First-principles data

We ran r2SCAN on a (001) slab of orthorhombic Co1 Si1 Zr1 (Pnma, no. 62) (14.1 Å slab) and found that its surface energy is 2.68 J/m².
We ran PET-MAD-S 1.6 (machine-learned potential) on a (100) slab of tetragonal Al2 Ca1 Te4 (I422, no. 97) (4.0 Å slab) and found that its surface energy is 0.18 J/m².
We ran PET-MAD-S 1.6 (machine-learned potential) on the (11-20) surface of BaSrTe2 (R3m) (4.7 Å film) and found that its surface energy is 0.48 J/m².
When a (100) slab of orthorhombic osmium ditelluride (Pnnm, no. 58) (21.1 Å slab) is calculated with PET-MAD-S 1.6 (machine-learned potential), the surface energy is 1.60 J/m².
We ran LDA on a (010) slab of monoclinic Au2 In2 Sn1 (P2₁/m, no. 11) (7.1 Å slab) (remark: doubtful: it includes the strain energy of another functional's geometry) and found that its surface energy is 0.88 J/m².
When the (111) surface of Pt3In8Ga (Pm-3m) (11.1 Å film) is calculated with r2SCAN, the surface energy is 0.78 J/m².
When a (0001) slab of hexagonal cadmium monoxide (P6₃/mmc, no. 194) (9.5 Å slab) is calculated with WC (remark: doubtful: it includes the strain energy of another functional's geometry), the surface energy is 0.55 J/m². In the lab, CdO (Fm-3m) shows a mean surface energy of 0.5 J/m² (rough surface enthalpy from heat of dissolution of powder, heat of solution calorimetry).
When the (100) surface of Pd2SeS3 (P21) (17.3 Å film) is calculated with HSE06, the surface energy is 0.54 J/m².
When the (100) surface of CdZnSSe (Pmn21) (6.1 Å film) is calculated with r2SCAN+D4, the surface energy is 0.52 J/m².
We ran r2SCAN on the (100) surface of V3Co7 (C2/m) (12.4 Å film) (remark: doubtful) and found that its surface energy is 2.20 J/m².
We ran PET-MAD-S 1.6 (machine-learned potential) on a (100) slab of monoclinic Al1 As1 B2 P2 (C2, no. 5) (15.4 Å slab) and found that its surface energy is 1.29 J/m².
When a (101) slab of tetragonal Ge3 Ti4 W1 (I4/mcm, no. 140) (9.0 Å slab) is calculated with r2SCAN, the surface energy is 1.99 J/m².